Calculated properties

PtCuAl (Imm2); LDA; N(E) within ~0.2 eV of E_F 0.278 states/eV per atom; mean Fermi speed 9.467 10⁵ m/s
orthorhombic WSi₂C₃ (Imm2, No. 44), uniaxial strain ∥ [001]: +1.5%; HSE; N(E) within ~0.2 eV of E_F 0.219 states/eV per atom; strain energy per atom 2.056 meV per atom; uniaxial stress (tension positive) 3.948 GPa
HgO (P63mc), on the lattice of CdO; LDA; N(E) within ~0.2 eV of E_F 0.090 states/eV per atom
cubic Cu₂ScMg (Fm-3m, No. 225); WC; N(E) within ~0.2 eV of E_F 0.692 states/eV per atom; mean Fermi speed 4.916 10⁵ m/s
orthorhombic Cr₃VB₂ (Fmm2, No. 42), uniaxial strain ∥ [001]: +0.8%; HSE; N(E) within ~0.2 eV of E_F 0.464 states/eV per atom; strain energy per atom 1.036 meV per atom; uniaxial stress (tension positive) 4.001 GPa
hexagonal Al₃CuIr₂Y₃ (P-62m, No. 189), with the lattice vectors of Y₃Ni₂CuAl₃; HSE; N(E) within ~0.2 eV of E_F 0.418 states/eV per atom
monoclinic TiZrSe₄ (P2/m, No. 10), uniaxial strain ∥ [010]: -3%; rVV10; N(E) within ~0.2 eV of E_F 0.215 states/eV per atom; strain energy per atom 6.666 meV per atom; uniaxial stress (tension positive) -2.965 GPa
tetragonal InZrLu₂ (P4/mmm, No. 123), with the lattice vectors of Sc₂ZrIn; r²SCAN; N(E) within ~0.2 eV of E_F 0.802 states/eV per atom
orthorhombic Zn₂ZrSc (Amm2, No. 38); HSEsol; N(E) within ~0.2 eV of E_F 0.576 states/eV per atom; mean Fermi speed 3.372 10⁵ m/s
orthorhombic Si₄CGe₃ (Amm2, No. 38); r²SCAN; N(E) within ~0.2 eV of E_F 0.055 states/eV per atom
tetragonal Si₂CGe (P-4m2, No. 115), uniaxial strain ∥ [100]: -0.5%; optB88-vdW; N(E) within ~0.2 eV of E_F 0.047 states/eV per atom
orthorhombic TaHfGe (Fmmm, No. 69); r2SCAN+SOC; N(E) within ~0.2 eV of E_F 0.510 states/eV per atom
cubic Si₄GeC₃ (P-43m, No. 215), biaxially strained by +1.6% in the (001) plane; LDA; N(E) within ~0.2 eV of E_F 0.132 states/eV per atom
tetragonal Ga₂TiMg (P4/mmm, No. 123), uniaxial strain ∥ [001]: -0.8%; GGA-PBEsol; N(E) within ~0.2 eV of E_F 0.370 states/eV per atom; mean Fermi speed 5.336 10⁵ m/s; strain energy per atom 0.466 meV per atom; uniaxial stress (tension positive) -1.203 GPa
Zr2MgIn (Pmmm), on the lattice of Zr2ZnIn; HSE; N(E) within ~0.2 eV of E_F 0.508 states/eV per atom; mean Fermi speed 4.518 10⁵ m/s
Ta2Cu2Si2AsP (P4mm); LDA; N(E) within ~0.2 eV of E_F 0.385 states/eV per atom